| compound | theory | remark | E_d (hopping, easiest direction) [eV] |
|---|---|---|---|
| a single Au adatom on Cu(111) under 3% of biaxial compression | r2SCAN+rVV10 | not checked against measurements | 0.040 |
| a single Co adatom on Ru(0001) with Pb in a quarter of its top layer | DFT-PBEsol | not checked against measurements; a lower site may have been missed; the adatom is metastable, as it's lower once it enters or rearranges the surface; a lower route may have been missed; the added element's arrangement is assumed | 1.020 |